Computed values

HSE06 on r2SCAN geometries predicts that an O atom (bonded to 2 In and 1 Ga; 3.77 Å from the defect) at interstitial H (charge -1; as H on metal; nearest metals Zn at 1.6 Å, In at 1.8 Å, Ga at 2.5 Å, Zn at 3.0 Å and In at 3.2 Å) in a-InGaZnO4 (cooling rate 270 K/ps) (remark: such values missed their lab check; a learned potential made the glass; usually not the lowest form at this charge) has a quadrupole coupling C_Q of ¹⁷O of 4.65 MHz.